DFT results

Q: What does DFT (r2SCAN) give for AgYZn (P63/mmc)?
A: The ε1 at 633 nm is -12 and the imaginary part of the dielectric function at 633 nm is 9.3.

Q: What does r²SCAN+rVV10 give for RhSe6Ta2 (C2/m)?
A: The ε1 at 633 nm is 11 and the imaginary part of the dielectric function at 633 nm is 6.1.

Task: estimate the DFT (r2SCAN) result for B2 CoSi.
Answer: ε1 at 633 nm 3.9 and imaginary part of the dielectric function at 633 nm 18

Q: What does DFT (r2SCAN) give for PPt5V (P4/mmm)?
A: The ε1 at 633 nm is 11 and the imaginary part of the dielectric function at 633 nm is 30.